transition-state theory on optB88-vdW//r²SCAN+rVV10 run on clean TiN(100), reaction [C4H9O3P]H* + MoF6 → [C4H9O3P]MoF5* + HF at a full inhibitor layer of butylphosphonic acid (bound by BuPO3H2 → PC4H10O3* + ½ H2; 5.6 per nm²), supercell area 1.78 nm², p_gas = 10 Pa (remark: not checked against measurements; from a constrained structure, not a true saddle; its electronic state is in doubt; with estimated vibrations) finished: log10 of the reaction probability at 400 °C = -29.6
scalar-relativistic r²SCAN run on oxygen–antimony neutral-atom pair in isolation, lowest unrestricted SCF solution located finished: net number of unpaired spins at a separation of 0.5 Å = 3, net number of unpaired spins at a separation of 0.6 Å = 3, net number of unpaired spins at a separation of 0.7 Å = 1, net number of unpaired spins at a separation of 0.8 Å = 1, net number of unpaired spins at a separation of 0.9 Å = 3, net number of unpaired spins at a separation of 1 Å = 3
ωB97M-V//ωB97X-D3(BJ) run on gas-phase electron-impact dissociative ionization e + RuCl(CO) → RuCl⁺ + CO + 2e (remark: not checked against measurements; a ground state's spin is unsure) finished: thermochemical threshold at 0 K = 9.84 eV
r2SCAN run on H atom at the Cu/Ta2N coincidence interface with Cu(111) parallel to Ta-terminated trigonal Ta2N(0001), solute coverage 1 atom per 0.72 nm², 13:9 coincidence cell, 13.9° rotation, Ta2N strained -1.2% and -1.2% (remark: not checked against measurements; an idealized interface, with no sites tried inside the Ta2N) finished: impurity segregation energy at the preferred site with respect to an interstitial position in bulk Cu (negative = exothermic) = -0.50 eV